{"compound": "O-covered Mo(110) (0.50 ML, threefold sites, 2×1)", "system": "surface Mo atom (bonded to H, O and 10 Mo, and to Si of the adsorbate; 1.1 Å below the adsorbate-free surface's top heavy atom) beside reacted trisilylamine (split into H6NSi3 (on Mo and O) and 3 × H (on Mo)), adsorbed at an areal density of 0.89/nm²", "method": "r2SCAN ΔSCF on r2SCAN+rVV10 geometries", "remark": "its lab check passed, but had no case like this; other products may be lower", "binding energy E_b of the molybdenum 3d5/2 level with respect to the Fermi energy after calibration to one experimental line [eV]": 227.96, "Mo 3d5/2 core-level shift with respect to the substrate line [eV]": 0.06, "ΔBE_initial(Mo 3d5/2) vs. substrate peak [eV]": 0.16, "core-hole screening contribution to the Mo 3d5/2 BE shift relative to the substrate signal [eV]": -0.10}